1. α-quartz SiO2 [P3_221, trigonal], hydrogen-carbon pair (H_i–C_Si), q = -1: r2SCAN ⟨q_Bader⟩ over 2 O atoms at 4.5 Å from the defect centre -1.62 e, Si Bader charge (one atom, 5.9 Å from the defect center) 3.23 e
2. CH3C(CH3)N(ads) → CH3C(CH2)N(ads) + H(ads) on the Mo(111) surface: harmonic transition-state theory on optB88-vdW//rev-vdW-DF2 (remark: the same calculation in rev-vdW-DF2 missed its lab check on barriers) log10 of the rate constant of the forward reaction in s⁻¹ at 200 °C 9.2, log10 of the rate constant of the forward reaction in s⁻¹ at 300 °C 9.9, log10 of the rate constant of the forward reaction in s⁻¹ at 400 °C 10.3, log10 of the reverse rate constant in s⁻¹ at 300 °C, per site at unit coverages 5.0